| Formula | Case | Theory | Remark | Vacuum-level shift ΔE_vac from the unmodified surface, with the slab-interior potential as reference [eV] |
|---|---|---|---|---|
| (000-1) face of 4H-SiC with one H on each top C atom, after adsorbing 4.1 H atoms per nm² | 0.98 nm² cell | rev-vdW-DF2//r2SCAN+rVV10 | a rebuilt layer, which a real surface needn't reach; on the hexagonally stacked one of this polytype's two terraces; r2SCAN+rVV10 missed its lab check on level shifts | 0.43 |
| fluorinated rutile GeO2(110), with 5.6 terminal F and 5.6 bridging F per nm², after replacing 1.9 O per nm² by 2 F each | 1.07 nm² cell | HSE06//r2SCAN+rVV10 | a rebuilt layer, which a real surface needn't reach; sensitive to the slab's thickness | 0.09 |
| initially unpassivated silicon (111), 2×2 adatom model with rest atoms, after adsorbing 1.3 iodine atoms per nm² | 1.53 nm² cell | r2SCAN+rVV10 | a rebuilt layer, which a real surface needn't reach; this method missed its lab check on level shifts | 0.09 |
| GaN(10-10) whose top Ga and N atoms carry one NH2 and one H respectively, after F has displaced 4.1 NH2 per nm² | 0.99 nm² cell | HSE06//r2SCAN+rVV10 | - | 1.56 |
| pristine rutile SnO2(110) after adsorption of 4.7 HF/nm² | 1.29 nm² cell | r2SCAN+rVV10 | sensitive to the slab's thickness | 0.22 |
| initially unpassivated GaAs(110) with hydrogen adsorbed to an areal density of 13.3 atoms/nm² | 1.35 nm² cell | RPBE//r2SCAN+rVV10 | a rebuilt layer, which a real surface needn't reach; r2SCAN+rVV10 missed its lab check on level shifts | -0.44 |